First-principles data

Task: estimate the DFT-r2SCAN result for Mo$_3$Mn$_8$Ru (P3m1).
Answer: mean Bader charge (Mo) 0.22 e, mean Bader charge (Mn) 0.01 e and mean Bader charge (Ru) -0.70 e

Q: What does DFT-r2SCAN give for Hf$_2$V$_3$Ge (P6$_3$/mmc)?
A: The magnetisation is 0.12 T and the spin polarisation at Fermi level is 16 %.

Q: What does r2SCAN+U give for FeAu3O6 (C2/m)?
A: The elastic constant (C11) is 201 GPa, the elastic constant (C12) is 114 GPa, the elastic constant (C13) is 142 GPa, the elastic constant (C22) is 280 GPa, the elastic constant (C23) is 92.0 GPa and the elastic constant (C33) is 153 GPa.

Q: What does r2SCAN+U give for UPu$_4$O$_{10}$ (I4/m)?
A: The magnetisation is 1.05 T.

Task: estimate the DFT-r2SCAN result for Li$_2$CuP$_4$O$_{12}$ (P$\bar{1}$).
Answer: mean electron effective mass 34.00 m_e

Q: What does r2SCAN+U give for Rb$_2$Pu$_3$ZrO$_{12}$ (R$\bar{3}$)?
A: The computed band gap is 1.36 eV.

Task: estimate the r2SCAN+rVV10 result for Sr2CaSnN (P4/mmm).
Answer: resistivity times mean free path along worst axis 44.5 ×10⁻¹⁶ Ω m²

Q: What does r2SCAN+rVV10 give for Sr2BiAs2 (P4/mbm)?
A: The electrons per atom (filled shells, Bi 6s) is 1.9, the band centre from the Fermi level (filled shells, Bi 6s) is -10.58 eV, the electrons per atom (filled shells, Bi 6p) is 3.2, the band centre from the Fermi level (filled shells, Bi 6p) is -2.40 eV, the electrons per atom (filled shells, As 4s) is 1.8 and the band centre from the Fermi level (filled shells, As 4s) is -9.58 eV.

Task: estimate the DFT-r2SCAN result for Gd$_3$Ni$_2$Hg$_2$ (Cmmm).
Answer: states at Fermi level with spin-orbit coupling 0.63 per eV per atom

Q: What does r2SCAN+rVV10 give for C9H14AgN3O5 (P-1, no. 2)?
A: The nearest neighbours (O–H) is 0.98 Å, the nearest neighbours (N–H) is 1.02 Å, the nearest neighbours (C–H) is 1.08 Å, the nearest neighbours (O–N) is 1.23 Å, the nearest neighbours (C–O) is 1.26 Å and the nearest neighbours (C–C) is 1.38 Å.

Task: estimate the DFT-r2SCAN result for NbFeRhPt (Pmmm).
Answer: interband ε2 (3 eV) 28 and interband ε2 (5 eV) 8.5

Task: estimate the DFT-r2SCAN result for TiMo$_5$ (Cmmm).
Answer: reflectance (450 nm) 58 %, reflectance (550 nm) 60 %, reflectance (633 nm) 62 % and reflectance (650 nm) 62 %